Calculated properties

[r2SCAN+rVV10] C13H17NO3S3 [P-1]: me* along a = 0.71 m₀
[r2SCAN+rVV10] C14H15NO2 [Aea2, orthorhombic]: me* along a = 1.6 m₀, c-axis electron effective mass = 2.1 m₀, electron effective mass along b = 46 m₀
[r2SCAN meta-GGA] gurimite (barium orthovanadate): me* in the ab plane = 2.9 m₀, c-axis electron effective mass = 2.2 m₀
[r2SCAN+rVV10] C12H20N2O2 [P-1, triclinic]: me* at 8° from a = 4.9 m₀, effective mass of electrons (11° from the normal to the a–c plane) = 30 m₀
[r2SCAN+rVV10] Fr2SeCl4 [I4/mmm]: me* in the ab plane = 0.73 m₀
[r2SCAN+U] calcium chromium ruthenium oxide Ca2CrRuO6 [P21/c, monoclinic]: electron effective mass along b = 1.4 m₀, effective mass of electrons normal to the (100) plane = 1.5 m₀, c-axis electron effective mass = 1.6 m₀
[r2SCAN meta-GGA] Ag3In(AsO4)2 [C2/m]: effective mass of electrons at an angle of 9° to [101] = 0.28 m₀, effective mass of electrons at an angle of 22° to [10−1] = 0.32 m₀, electron effective mass along b = 0.35 m₀
[r2SCAN meta-GGA] Ag2Nb2P6O21 [P63/m, hexagonal]: me* in the ab plane = 2.1 m₀, c-axis electron effective mass = 3.4 m₀
[r2SCAN+U+rVV10] Mn2K3Br2Cl5 [I4/mmm, tetragonal]: me* in the ab plane = 1.7 m₀
[r2SCAN meta-GGA] NaTl2GdF6 [I4/m]: me* in the ab plane = 0.43 m₀, c-axis electron effective mass = 0.83 m₀
[r2SCAN+U] MgMnO2 [Pmmn]: electron effective mass along b = 0.34 m₀, c-axis electron effective mass = 0.35 m₀, me* along a = 0.36 m₀
[r2SCAN+rVV10] C6H8KN5O2 [C2/c]: me* at 11° from the (100) plane normal = 4.1 m₀, electron effective mass along b = 21 m₀
[r2SCAN+U+rVV10] K2BeMnCl6 [R32]: me* in the ab plane = 2.3 m₀, c-axis electron effective mass = 1.4 m₀
[r2SCAN+rVV10] CdTl2Br2Cl2 [Ama2, orthorhombic]: c-axis electron effective mass = 0.79 m₀, electron effective mass along b = 0.91 m₀, me* along a = 2.9 m₀
[r2SCAN+rVV10] calcium aluminum selenide CaAl4Se7 [Pmn21, orthorhombic]: me* along a = 0.25 m₀, c-axis electron effective mass = 0.72 m₀, electron effective mass along b = 1.3 m₀
[r2SCAN meta-GGA] Ba4CaZr5O15 [Cmmm]: me* along a = 0.56 m₀, electron effective mass along b = 0.58 m₀, c-axis electron effective mass = 0.60 m₀